First-principles data

We ran transition-state theory on rev-vdW-DF2//r2SCAN+rVV10 (no better than guessing on published processes) on the initial uptake of tricarbonyl(1,3-cyclohexadiene)ruthenium after the inhibitor aniline (100 Pa; a layer with a one-molecule gap in each cell wherever it stays) on clean Ru(0001) vs. methylated amorphous SiO$_{2}$ as a proxy for SiOCH, with Si-CH$_{3}$ and OH densities of 2.8 and 1.4 nm⁻² (precursor at 10 Pa) (remark: this method missed its lab check on sticking probabilities; first steps on ideal surfaces, not a film's selectivity; one patch of a glass that a learned potential made; the limits are for a further step that takes 1 s or no time; the slab may have a lower form; this approach missed its lab check on selectivity; uptake on Ru(0001) may be too high; uptake on SiOCH is rough) and found that its lower limit of log_10[R$_{uptake}$(Ru(0001))/R$_{uptake}$(SiOCH)] at 150 °C is 15.1, its lower limit of log_10[R$_{uptake}$(Ru(0001))/R$_{uptake}$(SiOCH)] at 250 °C is 13.5, its lower limit of log_10[R$_{uptake}$(Ru(0001))/R$_{uptake}$(SiOCH)] at 350 °C is 12.4, its upper end of the range of log10(rate on Ru(0001) / rate on SiOCH) for uptake at 150 °C is 17.6, its upper end of the range of log10(rate on Ru(0001) / rate on SiOCH) for uptake at 250 °C is 15.3 and its upper end of the range of log10(rate on Ru(0001) / rate on SiOCH) for uptake at 350 °C is 13.7.